Simulation summary

LAK on r²SCAN geometries run on F-43m phase of InP with O-for-P substitution at 6.25% of the P positions (doping level 1.2×10²¹ cm⁻³), without spin-orbit coupling, r2SCAN+rVV10 cell size and shape kept as before doping, periodically spaced neutral dopants (remark: not checked against measurements; its carriers are neither clearly free nor bound) finished: EV(doped) − EV(undoped) with the host cores aligned = -0.114 eV, fraction of spectral weight preserved at the valence band edge = 88 %, oxygen character of the valence band edge = 1.7 %
LAK on r²SCAN geometries run on In2O3 (Ia-3) with Cl on 2.08% of the O sites (9.5×10²⁰ cm⁻³), periodic array of neutral dopants, at the undoped r2SCAN lattice, no spin-orbit coupling (remark: not checked against measurements) finished: EV(doped) − EV(undoped) with the host cores aligned = -0.035 eV, fraction of spectral weight preserved at the valence band edge = 97 %, chlorine character of the valence band edge = 0.6 %, ΔE_CBM (doped minus undoped, host cores aligned) = -0.002 eV, CBM spectral weight = 98 %, atom-projected weight of Cl at the conduction band edge EC = 0.8 %
HSE06 on r²SCAN geometries run on F-43m phase of InAs with Si-for-In substitution at 6.25% of the In positions (doping level 1.1×10²¹ cm⁻³), without spin-orbit coupling, r2SCAN+rVV10 cell size and shape kept as before doping, periodically spaced neutral dopants (remark: not checked against measurements) finished: EV(doped) − EV(undoped) with the host cores aligned = -0.107 eV, fraction of spectral weight preserved at the valence band edge = 95 %, silicon character of the valence band edge = 0.6 %, ΔE_CBM (doped minus undoped, host cores aligned) = -0.247 eV, CBM spectral weight = 95 %, atom-projected weight of Si at the conduction band edge EC = 3.6 %
HSE06 on r²SCAN geometries run on crystalline Si3Ge (P-4m2) with 3.8×10²⁰ cm⁻³ of B impurities at 3.12% Ge-site occupancy, ordered alloy, neutral dopants in a periodic supercell, undoped r2SCAN lattice parameters, without SOC (remark: not checked against measurements) finished: EV(doped) − EV(undoped) with the host cores aligned = 0.055 eV, fraction of spectral weight preserved at the valence band edge = 99 %, boron character of the valence band edge = 1.0 %, ΔE_CBM (doped minus undoped, host cores aligned) = 0.040 eV, CBM spectral weight = 98 %, atom-projected weight of B at the conduction band edge EC = 0.4 %
LAK on r²SCAN geometries run on C-substituted InP (F-43m, 3.7% C occupancy on the In site, 7.3×10²⁰ cm⁻³), periodic array of neutral dopants, at the undoped r2SCAN+rVV10 lattice, site symmetry 3m, no spin-orbit coupling (remark: not checked against measurements; another form is close in energy, and other methods may prefer it) finished: EV(doped) − EV(undoped) with the host cores aligned = 0.047 eV, fraction of spectral weight preserved at the valence band edge = 77 %, carbon character of the valence band edge = 2.4 %, VBM spin splitting (minority − majority) = -0.098 eV
TASK on r²SCAN geometries run on SnO2 (tetragonal, P42/mnm) with 6.25% Hf occupancy of the Sn site (1.7×10²¹ cm⁻³), neutral dopants in a periodic supercell, undoped r2SCAN lattice parameters, without SOC (remark: not checked against measurements) finished: EV(doped) − EV(undoped) with the host cores aligned = -0.001 eV, fraction of spectral weight preserved at the valence band edge = 100 %, hafnium character of the valence band edge = 0.0 %, ΔE_CBM (doped minus undoped, host cores aligned) = 0.242 eV, CBM spectral weight = 94 %, atom-projected weight of Hf at the conduction band edge EC = 1.2 %
r²SCAN run on ZnO (P63mc) at a doping level of 1.2×10²¹ cm⁻³ (2.78% substitution of Zn by Al), neutral dopants in a periodic supercell, undoped r2SCAN lattice parameters, without SOC (remark: not checked against measurements) finished: EV(doped) − EV(undoped) with the host cores aligned = -0.036 eV, fraction of spectral weight preserved at the valence band edge = 89 %, aluminum character of the valence band edge = 0.0 %, ΔE_CBM (doped minus undoped, host cores aligned) = -0.050 eV, CBM spectral weight = 100 %, atom-projected weight of Al at the conduction band edge EC = 0.9 %
LAK on r²SCAN geometries run on Si3Ge (P-4m2) with P on 4.17% of the Si sites (1.5×10²¹ cm⁻³), ordered alloy, periodic array of neutral dopants, site beside 4 Si, at the undoped r2SCAN lattice, site symmetry -42m, no spin-orbit coupling (remark: not checked against measurements; another form is close in energy, and other methods may prefer it) finished: EV(doped) − EV(undoped) with the host cores aligned = -0.103 eV, fraction of spectral weight preserved at the valence band edge = 98 %, phosphorus character of the valence band edge = 2.3 %, ΔE_CBM (doped minus undoped, host cores aligned) = -0.045 eV, CBM spectral weight = 100 %, atom-projected weight of P at the conduction band edge EC = 2.2 %
r²SCAN run on B-doped β-Ga2O3 (C2/m, 4.17% of Ga sites substituted, 1.6×10²¹ cm⁻³), uncharged dopants in a regular array, each next to 4 oxygen atoms, r2SCAN lattice as before doping, mirror-only site symmetry, SOC ignored (remark: not checked against measurements; another form is close in energy, and other methods may prefer it) finished: EV(doped) − EV(undoped) with the host cores aligned = 0.030 eV, fraction of spectral weight preserved at the valence band edge = 73 %, boron character of the valence band edge = 0.0 %, ΔE_CBM (doped minus undoped, host cores aligned) = 0.035 eV, CBM spectral weight = 97 %, atom-projected weight of B at the conduction band edge EC = 0.7 %
HSE06 on r²SCAN geometries run on 4H-SiC (P63mc) with In on 2.78% of the C sites (1.3×10²¹ cm⁻³), periodic array of neutral dopants, site beside 4 Si (hexagonal), at the undoped r2SCAN lattice, site symmetry 3m, no spin-orbit coupling (remark: not checked against measurements; another form is close in energy, and other methods may prefer it) finished: EV(doped) − EV(undoped) with the host cores aligned = -0.186 eV, fraction of spectral weight preserved at the valence band edge = 80 %, indium character of the valence band edge = 0.7 %, VBM spin splitting (minority − majority) = 0.013 eV, ΔE_CBM (doped minus undoped, host cores aligned) = 0.004 eV, CBM spectral weight = 89 %
r²SCAN run on 4H-SiC (P63mc) with a substitutional Sb concentration of 3.0×10²¹/cm³ (6.25% of Si lattice sites), periodic supercell, dopant charge state q = 0, k site next to 4 C, undoped r2SCAN cell parameters, site point group 3m, SOC not included (remark: not checked against measurements; another form is close in energy, and other methods may prefer it) finished: EV(doped) − EV(undoped) with the host cores aligned = -0.102 eV, fraction of spectral weight preserved at the valence band edge = 96 %, antimony character of the valence band edge = 2.7 %, ΔE_CBM (doped minus undoped, host cores aligned) = -0.213 eV, CBM spectral weight = 97 %, atom-projected weight of Sb at the conduction band edge EC = 17 %
HSE06 on r²SCAN+rVV10 geometries run on 2H-WS2 (P63/mmc) with 6.25% of the S atoms replaced by Cl (2.3×10²¹ cm⁻³), neutral dopants periodically arranged in the layered bulk, cell fixed to the undoped r2SCAN+rVV10 one, spin-orbit interaction omitted (remark: not checked against measurements) finished: EV(doped) − EV(undoped) with the host cores aligned = -0.083 eV, fraction of spectral weight preserved at the valence band edge = 96 %, chlorine character of the valence band edge = 0.5 %, ΔE_CBM (doped minus undoped, host cores aligned) = -0.321 eV, CBM spectral weight = 78 %, atom-projected weight of Cl at the conduction band edge EC = 4.3 %
HSE06 on r²SCAN geometries run on GaN (P63mc) at a doping level of 2.7×10²¹ cm⁻³ (6.25% substitution of N by O), neutral dopants in a periodic supercell, undoped r2SCAN lattice parameters, without SOC (remark: not checked against measurements) finished: EV(doped) − EV(undoped) with the host cores aligned = -0.106 eV, fraction of spectral weight preserved at the valence band edge = 91 %, oxygen character of the valence band edge = 0.7 %, ΔE_CBM (doped minus undoped, host cores aligned) = -0.661 eV, CBM spectral weight = 88 %, atom-projected weight of O at the conduction band edge EC = 6.6 %
TASK on r²SCAN geometries run on Be-substituted GaAs (F-43m, 1.56% Be occupancy on the Ga site, 3.4×10²⁰ cm⁻³), neutral dopants in a periodic supercell, undoped r2SCAN lattice parameters, without SOC (remark: not checked against measurements) finished: EV(doped) − EV(undoped) with the host cores aligned = 0.032 eV, fraction of spectral weight preserved at the valence band edge = 99 %, beryllium character of the valence band edge = 0.3 %, ΔE_CBM (doped minus undoped, host cores aligned) = 0.040 eV, CBM spectral weight = 99 %, atom-projected weight of Be at the conduction band edge EC = 0.2 %
HSE06 on r²SCAN geometries run on Si-doped InGaZnO4 (R3m, 25% of Ga sites substituted, 3.1×10²¹ cm⁻³), Ga/Zn layer-ordered crystal, periodic neutral dopants, pristine r2SCAN cell, no SOC (remark: not checked against measurements) finished: EV(doped) − EV(undoped) with the host cores aligned = -0.124 eV, fraction of spectral weight preserved at the valence band edge = 92 %, silicon character of the valence band edge = 0.1 %, ΔE_CBM (doped minus undoped, host cores aligned) = -0.383 eV, CBM spectral weight = 98 %, atom-projected weight of Si at the conduction band edge EC = 3.5 %
TASK on r²SCAN geometries run on SnO2 (tetragonal, P42/mnm) with 6.25% Pb occupancy of the Sn site (1.7×10²¹ cm⁻³), neutral dopants in a periodic supercell, undoped r2SCAN lattice parameters, without SOC (remark: not checked against measurements) finished: EV(doped) − EV(undoped) with the host cores aligned = -0.020 eV, fraction of spectral weight preserved at the valence band edge = 99 %, lead character of the valence band edge = 0.0 %, ΔE_CBM (doped minus undoped, host cores aligned) = -0.276 eV, CBM spectral weight = 91 %, atom-projected weight of Pb at the conduction band edge EC = 14 %